First-principles data

Within HSE06-D3(BJ)//r2SCAN+rVV10, the reaction GeCl2(g) → GeCl2* (addition to dangling bonds; the Ge atom bridges the two sites) at two neighbouring rebonded atoms at a step's foot (bare Si and bare Si) on clean Si(001)-2×1 with rebonded SB steps (4.73 nm² cell) (remark: not checked against measurements; a structure isn't fully relaxed; the steps were kept buckled, though a level form with spins is lower in some methods) is found to have a reaction energy ΔE, separated reactants → product of -2.50 eV.